Calculated properties

| crystal | system | theory | remark | infrared band strength per cell for out-of-plane polarisation [km/mol] |
|---|---|---|---|---|
| α-cristobalite SiO2(101) surface with 4.9 single silanol groups per nm² | band of the antisymmetric C-H stretch of CH3 bonded to C (2 modes per cell) at the reacting site after the step O-H* + Si(nPr)Cl3 → O-Si(nPr)Cl2* + HCl, cell covering 1.6 square nanometres | rev-vdW-DF2 | not checked against measurements; the product may have lower forms | 19 |
| H/Si(001)-(2×1) | band of the bend of SiH bonded to three Si (mixed with the rock of BH2 bonded to Ge and Si; the lower in wavenumber of 2 such; one mode per cell) at the reacting site after the step BH3(g) + H* → BH2* + H2(g) (at a surface Ge atom next to Si), cell covering 2.4 square nanometres | PBEsol | not checked against measurements; the product may have lower forms | 0.1 |
| NH2/H-terminated AlN(10-10) (one NH2 on each surface Al, one H on each surface N) | band of the scissor of NH2 bonded to Al (6 modes per cell) at the reacting site before the step N-H* + MoO2Cl2 → N-MoO2Cl* + HCl, cell covering 0.9 square nanometres | PBEsol | not checked against measurements | 97 |
| β-Si3N4(0001) functionalized with NH2 at 6.0/nm² and NH at 6.0/nm² | band of the wag of NH2 bonded to Hf and Si (the lower in wavenumber of 2 such; one mode per cell) at the reacting site after the step N-HfCl3* + NH3 → N-HfCl2(NH2)* + HCl (earlier: HfCl4 binds at N-H and loses Cl as HCl), cell covering 1.5 square nanometres | PBEsol | not checked against measurements; the product may have lower forms | 83 |
| fluorinated α-Al2O3(1-102), with 8.2 terminal F and 8.2 bridging F per nm² | band of the Al-F stretch of F bonded to Al (the lower in wavenumber of 2 such; 9 modes per cell), 1.2 nm² cell | r2SCAN+rVV10 | not checked against measurements | 0.1 |
| H–Ge(100)(2×1) with one Ge–H bond per dimer atom | band of the antisymmetric deformation of CH3 bonded to C (mixed with the scissor of CH2 bonded to C and N; 5 modes per cell) at the reacting site after the step Ge-H* + Hf(NEtMe)4 → Ge-Hf(NEtMe)3* + HNEtMe, cell covering 1.3 square nanometres | rev-vdW-DF2 | not checked against measurements; the product may have lower forms | 13 |
| hydroxylated monoclinic HfO2(-111) with terminal and bridging OH densities of 2.3 and 2.3 nm⁻² respectively | band of the O-H stretch of OH bonded to Hf (one mode per cell) at the reacting site before the step OH* + CF3COOH → O2CCF3* + H2O, cell covering 1.3 square nanometres | rev-vdW-DF2 | not checked against measurements | 12 |